Computed values

SmAgPb [P63mc] by r2SCAN with spin–orbit coupling (remark: The undoped crystal's own electrons and holes change the coefficient by 10 μV/K or more up to 10²⁰ per cm³ at 300 K, up to 10²⁰ at 600 K and up to 10²¹ at 900 K, and the second set's often at heavier doping and lower temperature too. Those values, of which some even have their sign reversed, hang on the overlap, and on giving electrons and holes the same relaxation time. r2SCAN can close a real gap. In the DFT code and without spin-orbit coupling, HSE06 gives these bands no gap) => σ/τ at zero doping and T = 300 K 50 ×10¹⁸ per Ω m s, σ/τ at zero doping and T = 600 K 50 ×10¹⁸ per Ω m s, σ/τ at zero doping and T = 900 K 52 ×10¹⁸ per Ω m s